Computed values

* alpha-cristobalite SiO2 (101) surface carrying 4.9 × 10¹⁴ single silanols/cm², band of the antisymmetric N-C stretch of CH3 bonded to N (mixed with the rock of CH3 bonded to N; the 2nd highest in wavenumber of 3 such; one mode per cell) at the reacting site after the step Hf-O-H* + SiH(NMe2)3 → Hf-O-SiH(NMe2)2* + HNMe2 (earlier: HfCl4 binds at O-H and loses Cl as HCl, then H2O replaces the grafted group's Cl with OH, releasing HCl (three times)), 1.6 nm² cell: rev-vdW-DF2 (remark: such values missed their lab check in r2SCAN+rVV10; the product may have lower forms) wave number (harmonic) 1112 1/cm